First-principles data

According to r2SCAN meta-GGA, a Zn atom (bonded to 4 O; 3.72 Å from the defect) at an O vacancy (charge +2; the missing O was bonded to 3 In and 1 Zn; nearest metals In at 2.2 Å, Zn at 2.3 Å, In at 2.4 Å, In at 2.6 Å and Ga at 3.1 Å) in amorphous InGaZnO4 (remark: not checked against measurements; a learned potential made the glass; without the cell's charged background, about 0.2 eV higher per unit of positive charge; with the core hole its sign may differ) has an initial-state Zn 1s binding energy relative to the average for zinc in the defect-free film of 0.41 eV and an initial-state Zn 1s core-level binding energy shift relative to the same atom in the defect-free structure of 0.33 eV.